Simulation summary

Task: estimate the vdW-DF-cx result for As1 Se2 (R3̄m, #166).
Answer: DOS within ~0.2 eV of EF 0.544 states/eV per atom

Q: What does rVV10 give for C3H3BrN2S3 (P21/m) (-1.5% biaxial strain in the (001) plane) (remark: doubtful)?
A: The average electron effective mass is 3.65 m_e.

Task: estimate the PET-OMat-S (machine-learned potential) result for C2 Hf3 In2 Zr1 (P3̄m1, #164) (ordering with P3̄m1 symmetry, 17% of pairs unlike).
Answer: volume 18.0 Å^3/atom

Task: estimate the DFT-PBEsol result for As1 Cu1 La1 Mg1 P1 (Cm, #8).
Answer: formation energy from the elements -0.88 eV per atom

Task: estimate the BEEF-vdW result for Al2 Pd5 Y1 (I4/mmm, #139) (pressurized to 5 GPa).
Answer: volume 15.8 Å^3/atom

Task: estimate the DFT-PBEsol result for B2 Co2 Fe1 (P4/mbm, #127).
Answer: elastic tensor component C13 260.6 GPa, elastic tensor component C33 365.7 GPa, elastic tensor component C44 173.1 GPa, maximum spin magnetic moment on a single atom 1.587 μ_B, magnetocrystalline anisotropy per atom (positive favours an easy axis over an easy plane) -0.023 meV atom⁻¹ and MAE density (easy axis if positive) -0.451 MJ/m³

Task: estimate the DFT-PBEsol result for Ag4 Ge2 Mn1 Ni1 S8 (Amm2, #38).
Answer: volume 20.4 Å^3/atom

Task: estimate the DFT-r2SCAN result for Zn4Ag3 (I4/mmm).
Answer: DOS within ~0.2 eV of EF 0.215 states/eV per atom

Q: What does r2SCAN+D3(BJ) give for C₄₆H₅₄Si₂ (P1̄, #2) (pressurized to 2 GPa)?
A: The calculated energy band gap is 1.18 eV.

Task: estimate the r2SCAN+SOC result for manganese silicide (Pm3̄m, #221).
Answer: DOS within ~0.2 eV of EF 0.906 states/eV per atom

Task: estimate the MACE-MPA-0 (machine-learned potential) result for SrCoCuGa2 (P4/mmm).
Answer: formation energy from the elements -0.21 eV per atom

Q: What does DFT-r2SCAN give for indium monobismuthide (P6̄m2, #187) (uniaxial [0001] strain of -2%) (remark: doubtful: the k-mesh, or the interpolation on it, may be too coarse)?
A: The DOS within ~0.2 eV of EF is 0.524 states/eV per atom, the ΔE vs. the undeformed cell is 1.882 meV atom⁻¹ and the stress along the uniaxial loading direction (positive for tension) is -0.675 GPa.

Task: estimate the vdW-DF-C09 result for Ti3NbCu2 (P4/mmm) (+2.4% biaxial strain in the (100) plane).
Answer: DOS within ~0.2 eV of EF 1.412 states/eV per atom

Task: estimate the SevenNet-0 (machine-learned potential) result for MnInAsSe (R3m) (remark: not the ground state).
Answer: volume 27.9 Å^3/atom

Q: What does DFT-PBEsol give for Cs1 Po1 (F4̄3m, #216) (remark: without LO-TO splitting)?
A: The highest-frequency Γ mode without LO–TO splitting is 51 cm-1.

Task: estimate the DFT (LDA) result for HfZrMoTiO8 (P222) (+1.6% uniaxial strain along [010]).
Answer: total magnetic moment per atom 0.16 μB per atom

Q: What does LAK give for Co2 Cu1 W1 (I4/mmm, #139) (pressurized to 5 GPa) (remark: doubtful: the cells may be in different spin or electronic states, so their differences needn't come from the stated change)?
A: The DOS within ~0.4 eV of EF is 0.516 states/eV per atom.

Q: What does SCAN0 give for MgIn2SnO6 (P-3m1) (on the lattice of MgGa2SnO6)?
A: The absorption edge at α = 10 μm⁻¹ is 4.528 eV, the spectral reflectance at 589 nm is 9.838 %, the refractive index at 589 nm is 1.914, the 589 nm extinction coefficient is 0.000, the refractive index at 193 nm is 2.011 and the 193 nm extinction coefficient is 0.451.

Q: What does DFT-PBEsol give for Pt1 W3 (Pm3̄n, #223)?
A: The compression modulus is 324 GPa.

Q: What does DFT-HSE06 give for hafnium(IV) oxide (Pmn2₁, #31) ([100]–[010] shear strain: +2.25%)?
A: The calculated energy band gap is 5.48 eV.
In the lab, unstrained HfO2 (monoclinic, P21/c) shows a band gap of 6.0 eV (approximate).

Task: estimate the MACE-MPA-0 (machine-learned potential) result for Ta3HfO8 (P2/c).
Answer: formation energy from the elements -2.81 eV per atom

Q: What does DFT-HSE06 give for Hf3PtS6Se2 (P3m1)?
A: The calculated energy band gap is 1.23 eV.

Q: What does DFT-r2SCAN give for Ge1 Ti1 Zr1 (P6̄2m, #189)?
A: The volume is 18.7 Å^3/atom.

Q: What does DFT-r2SCAN give for N3 Nb1 Ti2 (Immm, #71) (biaxially strained by -1% in the (010) plane)?
A: The volume is 9.8 Å^3/atom.